Calculated properties

CF adsorbed on Si(111), with one H on each top Si atom, coverage 0.87 per nm², reacted: CHF (with H from the surface, on Si)
functional: r2SCAN+rVV10
net Bader charge on the adsorbate's original atoms: -0.84 e
vacuum level shift on adsorption: 0.04 eV
magnitude of the adsorbate's Hirshfeld spin moment: 0.75 μB